Simulation summary

| Crystal | Space group | Case | Functional | Electron effective mass [m0] |
|---|---|---|---|---|
| HgAlInSe2Te2 | C2 | - | HSE | 0.16 |
| trigonal Ca5TaSb3O15 | P3m1, no. 156 | - | mBJ | 0.52 |
| Sr3MgZr4O12 | P-42m | - | GGA-PBEsol | 1.05 |
| Si3GeC2 | Cmc21 | -0.5% uniaxial strain along [100] | r²SCAN | 0.31 |